## low-cristobalite SiO<sub>2</sub>(101) with 4.9 single silanol groups per square nanometre, reaction O-Hf(NEt2)3* → O-HfH(NEt2)2* + EtN=CHMe (β-hydride elimination; following O-H* + Hf(NEt2)4 → O-Hf(NEt2)3* + HNEt2; the grafted Hf is bonded to one O and one OH of the surface), cell cross-section 1.63 nm² parallel to the surface
RPBE//r2SCAN+rVV10 results
remark: not checked against measurements
activation energy E<sub>a</sub>: 1.63 eV

## mono-H-terminated Si(100)-(2×1) (one H bonded to each dimer atom), etch step (*Si)2SiF2 + HF(g) + H2O(g) → (*Si)SiF3 + *SiH + H2O(g) (HF breaking the Si-Si back bond, with H2O as the proton's relay; once the site has reacted with 1 HF), simulation cell with a 1.18 nm² cross-section parallel to the surface
r2SCAN+rVV10 results
remark: this method missed its lab check on barriers
reaction barrier with respect to the adsorbed reactant: 1.21 eV
saddle-point energy relative to the separated reactants: 0.36 eV
activation energy of the reverse reaction, measured from the adsorbed products: 1.77 eV

## H-covered silicon (001) surface with 2×1 periodicity, apart from the reaction site, containing one subsurface Ge atom just under the reaction site, reaction SiHCl3(g) → SiHCl2* + Cl* (dissociative adsorption) at the two atoms of one dimer (bare Si and bare Si), cell cross-section 2.36 nm² parallel to the surface
RPBE//r2SCAN+rVV10 results
remark: r2SCAN+rVV10 missed its lab check on barriers
activation energy with respect to the adsorbed reactant: 0.27 eV
ΔE<sub>TS</sub> with reactants at infinite separation as reference: 0.44 eV
reverse reaction barrier: 1.95 eV
energetic span of the reaction path (largest rise from any state to a later one): 0.44 eV

## adsorbate-free β-Si<sub>3</sub>N<sub>4</sub>(0001), etch step COF2(g) → COF (on 1 N and 1 Si) + F (on 1 Si) (COF2 breaking its C-F bond), computational cell spanning 1.50 nm² in the surface plane
r2SCAN+rVV10 results
remark: not checked against measurements; no saddle was found; the path starts from an adduct; the saddle covers only a later part of the step; the surface is metastable, as it has a lower form
energy barrier measured from the path's initial state: 0.00 eV